[HSE] DyOF (space group R-3m), C on O's site (remark: further charges may be stable; 4f levels left out): transition level ε(+4/+2) measured from the VBM = 2.85 eV, transition level ε(+4/+2) measured down from the CBM = 3.82 eV, transition level ε(+2/+1) measured from the VBM = 3.23 eV, transition level ε(+2/+1) measured down from the CBM = 3.44 eV, transition level ε(+1/0) measured from the VBM = 3.52 eV, transition level ε(+1/0) measured down from the CBM = 3.14 eV
[r2SCAN with HSE06 band edges] HfOS (space group P2_13), vacancy on the hafnium sublattice (V_Hf) (remark: further charges may be stable): transition level ε(+2/0) measured from the VBM = 1.49 eV, transition level ε(+2/0) measured down from the CBM = 2.52 eV, transition level ε(0/−3) measured from the VBM = 1.56 eV, transition level ε(0/−3) measured down from the CBM = 2.45 eV, transition level ε(−3/−4) measured from the VBM = 1.94 eV, transition level ε(−3/−4) measured down from the CBM = 2.07 eV
[r2SCAN+rVV10 with HSE06 band edges] YGaS3 (space group Ama2), hydrogen at an interstitial site (H_i): transition level ε(+1/−1) measured from the VBM = 2.04 eV, transition level ε(+1/−1) measured down from the CBM = 0.81 eV
[HSE] beta-Si3N4 (space group P63/m), N vacancy: transition level ε(+3/+1) measured from the VBM = 0.55 eV, transition level ε(+3/+1) measured down from the CBM = 5.22 eV, transition level ε(+1/0) measured from the VBM = 2.85 eV, transition level ε(+1/0) measured down from the CBM = 2.93 eV, transition level ε(0/−1) measured from the VBM = 3.01 eV, transition level ε(0/−1) measured down from the CBM = 2.77 eV